short-circuited TiN(111)/Pca2_1-Hf$_{0.5}$Zr$_{0.5}$O$_{2}$(001)/TiN(111) heterostructure with each electrode terminated by its Ti plane, 8 cation planes thick, ordered alloy, rock-salt TiN strained to fit the film, abrupt single-domain model, polarization counted from cubic fluorite, with W in place of the metal of the electrode's first plane at its top interface, at the bottom electrode by spin-polarized r2SCAN+rVV10 on geometries relaxed without spin (remark: the same calculation in r2SCAN+rVV10 missed its lab check; includes any change in the interface's bonding) -> n-type Schottky barrier for P away from the electrode relative to P toward it 0.57 eV
indium sesquioxide (space group Ia$\bar{3}$), bixbyite-type structure, in tension along [110], other stresses relaxed by DFT (PBEsol) -> true axial stress σ$_{t}$ under 1% tensile strain 1.59 GPa, true axial stress σ$_{t}$ under 2.5% tensile strain 3.82 GPa, true axial stress σ$_{t}$ under 5% tensile strain 7.25 GPa, true axial stress σ$_{t}$ under 7.5% tensile strain 10.2 GPa, true axial stress σ$_{t}$ under 10% tensile strain 12.7 GPa, true axial stress σ$_{t}$ under 12.5% tensile strain 14.7 GPa
shorted capacitor of monoclinic (P21/c) Hf$_{0.5}$Zr$_{0.5}$O$_{2}$ (001) between O-ended IrO$_{2}$(100) electrodes, 8 cation planes thick, ordered alloy, clamped to the polar phase's lattice, twofold axis a along the polar phase's long axis, rutile IrO2 strained to fit the film, abrupt single-domain model, at the narrower of its two interfaces by r2SCAN+rVV10 (remark: not checked against measurements; the film reconstructed here) -> number of contacts per unit area between film Zr and electrode Ir atoms 6.3 per nm², minimum d(Zr–Ir) across the interface (film Zr, electrode Ir) 2.93 Å, average Zr–Ir contact length (Zr in the film, Ir in the electrode) 3.28 Å
amorphous ZnSnO$_{3}$ network, reaction Zn-O + NH3 → Zn-NH2 + H-O of one molecule with one Zn-O bond, at one 2.1 Å bond picked as typical, with the attacked Zn bonded to 6 O, and the leaving O to 3 Zn and 1 Sn at angles of 89°, 107° and 148° to the bond by transition-state theory on r2SCAN+rVV10 (remark: not checked against measurements; a learned potential made the glass; other bonds change too; the search is unsure in glasses with a metal; includes the molecule's move from another atom, where it may react more easily; no tunnelling or back reaction) -> decadic logarithm of the rate coefficient in s⁻¹ for a molecule in the site neighbouring the bond at 400 °C 9.8, decadic logarithm of the rate coefficient in s⁻¹ for a molecule in the site neighbouring the bond at 900 °C 11.2